DFT results

We ran HISS on Zn$_2$CuY$_3$Mg$_3$ (P$\bar{6}$2m, #189) and found that its density of states within about 0.2 eV of the Fermi energy is 0.575 states/eV per atom.
When Ti$_4$C(10$\bar{1}$1) (R$\bar{3}$m, #166) (10.3 Å film) is calculated with vdW-DF-cx, the density of states within about 0.2 eV of the Fermi energy is 1.105 states/eV per atom.
We ran rev-vdW-DF2 on a film with its surfaces parallel to the (001) planes of In$_2$PdLa (about 11 Å thick, with Cd for the outermost In) (remark: doubtful) and found that its density of states within about 0.2 eV of the Fermi energy is 0.667 states/eV per atom.
We ran HSE12 on Sn$_6$CuAu$_3$Ni$_2$(11$\bar{2}$0) (P$\bar{3}$1m, #162) (3.6 Å film) and found that its density of states within about 0.2 eV of the Fermi energy is 0.459 states/eV per atom.
When ScLa$_2$Ge$_2$(100) (P4/mbm, #127) (11.2 Å film) is calculated with HISS+SOC, the density of states within about 0.2 eV of the Fermi energy is 0.545 states/eV per atom.
We ran r²SCAN+SOC on PtIrZr$_4$(101) (P4/mcc, #124) (8.4 Å film) and found that its density of states within about 0.2 eV of the Fermi energy is 1.037 states/eV per atom.
When the (010) surface of Ir2Rh3 (P21/m) (7.6 Å film) is calculated with WC, the density of states within about 0.2 eV of the Fermi energy is 1.727 states/eV per atom.
When Ni$_6$HfGe$_6$(10$\bar{1}$1) (P6/mmm, #191) (11.4 Å film) is calculated with BEEF-vdW, the density of states within about 0.2 eV of the Fermi energy is 0.726 states/eV per atom.
When Ni$_2$NbSi$_2$ (I4/mmm, #139) is calculated with HSE, the density of states within about 0.2 eV of the Fermi energy is 0.291 states/eV per atom.
When a (100) film of ZrS (about 9 Å thick) is calculated with HISS, the density of states within about 0.2 eV of the Fermi energy is 0.406 states/eV per atom.
We ran r²SCAN on yttrium hypocarbide(11$\bar{2}$0) (P$\bar{3}$m1, #164) (8.9 Å film) and found that its density of states within about 0.2 eV of the Fermi energy is 0.727 states/eV per atom.
We ran GGA-PBEsol on Pd$_2$PtFe$_9$(0001) (P$\bar{3}$m1, #164) (19.1 Å film) and found that its density of states within about 0.2 eV of the Fermi energy is 1.137 states/eV per atom, its spin polarization ratio near the Fermi energy is -63.11 % and its maximum site-projected spin moment is 2.836 μB.